First-principles data

## As1 Bi1 K4 Na2 (space group P-6m2), substitutional Se on the Bi site, 1 in 4
HSE06 results
remark: doubtful
total magnetic moment per cell: 0.253 μ_B
largest atomic spin magnetic moment: 0.004 μ_B